Ba2FeNbO6 (P4/mmm), P4/mmm order with 67% unlike pairs by DFT (r2SCAN) -> total magnetic moment per atom 0.50 Bohr magnetons per atom
MnFe₅CoGe (manganese iron cobalt germanide) (P2/m) by HISS -> total magnetic moment per atom 2.52 Bohr magnetons per atom